| formula | space group | system | theory | work function φ [eV] | experiment |
|---|---|---|---|---|---|
| hexagonal titanium phosphide(10-11) surface | P63/mmc | Ti termination above P | r2SCAN | 3.20 | - |
| tetragonal UNi2B2C(101) surface | I4/mmm | U termination above Ni | r2SCAN | 2.76 | - |
| Hg | P6/mmm | (21-31) surface, ending in Hg over Hg and Hg | r2SCAN | 4.28 | Hg (solid, R-3m): work function = 4.43 eV (polycrystal, 173 K) |
| hexagonal thulium platinum phosphide (TmPtP) | P-6m2 | (0001) surface, half a plane of Tm termination above PtP | r2SCAN | 2.42 | - |